gaseous SiH2(CO), name: carbonyldihydridosilicon / binary-encounter-Bethe (BEB) theory on Hartree-Fock orbitals with an ωB97M-V threshold (remark: not checked against measurements) / total electron-impact ionization cross section at 10 eV: 0.268 Å² / total electron-impact ionization cross section at 12 eV: 0.787 Å² / total electron-impact ionization cross section at 15 eV: 1.66 Å² / total electron-impact ionization cross section at 20 eV: 3.11 Å² / total electron-impact ionization cross section at 30 eV: 5.19 Å² / total electron-impact ionization cross section at 50 eV: 6.67 Å²
MgO, Tc_Mg, in its lowest form at each charge / DFT-HSE06 (remark: the supercell may bias an open shell's anisotropy; not checked against measurements) / change in formation energy at a hydrostatic volume change of -1.5% (charge 0): 46 meV / change in formation energy at a hydrostatic volume change of +1.5% (charge 0): -42 meV / change in formation energy at -2% biaxial strain in the (001) plane in the most favourable orientation (charge 0): 69 meV / change in formation energy at +2% biaxial strain in the (001) plane in the most favourable orientation (charge 0): -76 meV / change in formation energy at -1% strain under uniaxial stress along [110] in the most favourable orientation (charge 0): 10 meV / change in formation energy at +1% strain under uniaxial stress along [110] in the most favourable orientation (charge 0): -25 meV
SiN:H (amorphous, H content 20 at.%, model Si44N62H26), reaction Si-N + NH3 → Si-NH2 + H-N of one molecule with one Si-N bond, at one 1.71 Å bond picked as typical, with the attacked Si bonded to 4 N, and the leaving N to 3 Si at angles of 111° and 131° to the bond / r²SCAN+rVV10 (remark: the glass is a bond-switching model; the attacked bond doesn't fully break) / calculated gap of the cell at Γ (at the transition state): 4.23 eV / calculated gap of the cell at Γ (in the product): 4.09 eV
freestanding (0001)-oriented α-Al2O3 (corundum structure, R-3c) film 8 cation layers thick, indexed on a 4.8 × 4.8 × 13.0 Å cell, with 1 NH3 taken up on each face per 20 Å² cell / one-shot HSE06 on r²SCAN+rVV10 orbitals and geometries (remark: not checked against measurements; sensitive to the arrangement of H) / change in ionisation energy from the bare film (from the bulk band edge, mean of both faces): -3.92 eV